Simulation summary

Task: estimate the PBEsol result for tetragonal ZnIn$_{2}$Se$_{4}$ in P$\bar{4}$2m (ε$_{biax}$ = -1% in the (001) plane) (remark: without LO-TO splitting).
Answer: highest zone-center phonon 215 cm-1

Q: What does HSEsol give for tetragonal Ta$_{3}$Cr$_{2}$ in I4/mmm (using the Ta$_{3}$Mo$_{2}$ cell parameters)?
A: The calculated band gap is 0.00 eV.